Simulation summary

GGA-PBE gives Sn₃Si₅ (C2/c) (-1.2% uniaxial strain along [100]) (remark: doubtful) an electron effective mass of 0.16 m_e.

GGA-PBE predicts that GeCdZn₄O₆ (Cm) has a volume of 14 Å³/atom.

HSE predicts that Ge₃HfTi₂O₉ (P4mm) (remark: doubtful: the step to a band edge, which was taken from another method's bands, may not hold here) has a theoretical band gap of 2.7 eV.

GGA-PBEsol predicts that Zn2CrGe2 (Imm2) has a formation energy of 0.2 eV/atom.

r2SCAN+D3(BJ) gives ZrTiS₃Se (P3m1) a volume of 22 Å³/atom.

DFT-LDA predicts that MoCrBi₄ (C2) (+3% uniaxial strain along [001]) has a theoretical band gap of 0.0 eV.

r²SCAN predicts that TiNbC2 (P4/mmm) has an elastic Debye temperature of 873.4 K.

GLLB-SC gives GaAlN₂ (P3m1) (+1% uniaxial strain along [1-100]) a hole mass (harmonic mean over directions) of 0.576 m_e.

PBE+D3(BJ) gives Mo₄SSe₃Te₄ (P3m1) (+0.8% biaxial strain in the (0001) plane) a lattice constant a of 3.389 Å, a lattice constant c of 26.16 Å, a density of 7.425 g/cm³, a mean distance to the nearest neighbour of 2.592 Å, a shortest distance from Se to its first shell of neighbours of 2.541 Å and a longest distance from Se to its first shell of neighbours of 2.550 Å.

rev-vdW-DF2 gives SnGeBi₂S₅ (R3m) a density of 5.684 g/cm³, a mean distance to the nearest neighbour of 2.709 Å, a lattice constant a of 3.965 Å, a lattice constant c of 49.54 Å and a mean distance from the S site to its first shell of neighbours of 2.821 Å.

PBE+U gives EuAl2S4 (Cccm) a formation energy of -1.7 eV/atom.

GGA-PBEsol gives LaYLu₂O₆ (Pm) a hole mass (harmonic mean over directions) of 1.078 m_e.